Calculated properties

Task: estimate the LDA result for TiAu3 in Pm-3m.
Answer: theoretical energy band gap 0.0 eV

Q: What does HSE06 give for HgZn3Se3Te in R3m?
A: The theoretical energy band gap is 1.0 eV.

Q: What does PBEsol0 give for F<sub>6</sub>FeLi in R-3, no. 148?
A: The theoretical energy band gap is 4.9 eV.

Q: What does HSE06 give for In<sub>2</sub>O<sub>6</sub>SnZn in R3, no. 146 (+2.4% strain along [0001], no Poisson relaxation)?
A: The theoretical energy band gap is 2.9 eV.

Task: estimate the HSE06 result for AgCu<sub>6</sub>Pt in P4/mmm, no. 123.
Answer: theoretical energy band gap 0.0 eV

Task: estimate the PBEsol result for CuHg2ScSe4 in I-4 (on the lattice of CuHg2AlSe4).
Answer: theoretical energy band gap 0.8 eV

Task: estimate the PBEsol result for Si in C2/m, no. 12 (under biaxial strain of +4.5% in the (001) plane, other dimensions fixed) (remark: doubtful: the gap is so narrow that the bands may be crossed or inverted).
Answer: theoretical energy band gap 0.0 eV
In the lab, unstrained Si (phase not stated) shows a band gap of 1.12 eV (near room temperature).

Q: What does HISS+SOC give for SrSn4Se2S3 in Imm2?
A: The theoretical energy band gap is 0.5 eV.

Task: estimate the TPSSh result for MgZn5Te6 in P3m1 (+1.6% biaxial strain in the (10-10) plane).
Answer: theoretical energy band gap 1.9 eV

Task: estimate the RS-DDH result for cubic CdTe.
Answer: theoretical energy band gap 1.3 eV
In the lab, it shows a band gap of 1.44 eV (cubic, direct).

Q: What does HSE06 give for NbO<sub>3</sub>Rb in P4mm, no. 99?
A: The theoretical energy band gap is 3.1 eV.

Q: What does HSE06 give for AlB2-type B<sub>2</sub>Ta (ε_[11-20] = -2%, uniaxial)?
A: The theoretical energy band gap is 0.0 eV.
In the lab, unstrained B2Ta (P6/mmm) shows a band gap of 0 eV (metallic, no gap).

Task: estimate the HSE06 result for LaAgPt2Al2 in Cccm.
Answer: theoretical energy band gap 0.0 eV

Task: estimate the SOGGA11-X result for KNa2Au3SbP in R3m (-1.6% biaxial strain in the (0001) plane).
Answer: theoretical energy band gap 1.9 eV

Task: estimate the HSE06+D3(BJ) result for C<sub>2</sub>ClNO in P-1, no. 2.
Answer: theoretical energy band gap 5.1 eV

Q: What does HISS give for Mg2SnHg3Se3Te3 in Cm (on the lattice of Mg2ZnHg3Se3Te3)?
A: The theoretical energy band gap is 1.8 eV.

Task: estimate the r²SCAN+rVV10 result for As<sub>2</sub>Se<sub>3</sub> in C2/m, no. 12.
Answer: theoretical energy band gap 0.7 eV
Experiment gives As2Se3 (amorphous) an optical gap of 1.76 eV (Tauc plot).

Task: estimate the SCAN result for In<sub>2</sub>S<sub>3</sub> in R-3m, no. 166.
Answer: theoretical energy band gap 0.9 eV
Measurements on In2S3 (β, I41/amd) find a band gap of 2.0 eV (direct).

Q: What does HSE06 give for Ag<sub>2</sub>S<sub>4</sub>SiZn in Pmn2<sub>1</sub>, no. 31 (under biaxial strain of +2% in the (001) plane, other dimensions fixed)?
A: The theoretical energy band gap is 2.5 eV.
When unstrained Ag2S4SiZn (monoclinic, Pc) is measured, the band gap is 3.28 eV (direct).

Task: estimate the HSE06+D3(BJ) result for Ga<sub>8</sub>Se<sub>7</sub>Te in P3m1, no. 156 (ε_[11-20] = +1.5%, uniaxial).
Answer: theoretical energy band gap 1.4 eV

Task: estimate the HSE06 result for Cd<sub>5</sub>S<sub>4</sub>Te<sub>2</sub>Zn in P1, no. 1.
Answer: theoretical energy band gap 1.4 eV

Task: estimate the WC result for B1 MgSe ((001) biaxial strain, ε = -3%).
Answer: theoretical energy band gap 1.7 eV
In experiments on unstrained MgSe (zinc blende, F-43m), the band gap is 4.05 eV (300 K).

Q: What does HSE06 give for Na2CaSnBr6 in R3?
A: The theoretical energy band gap is 4.2 eV.

Task: estimate the rVV10 result for F<sub>5</sub>P in P6<sub>3</sub>/mmc, no. 194 (at 1.5 GPa).
Answer: theoretical energy band gap 6.9 eV